Compound	Space group	Case	Method	Remark	max. atomic spin moment ms [Bohr magnetons]
ZrVCN	P4/mmm	on the lattice of ZrNbCN	WC	doubtful	0.487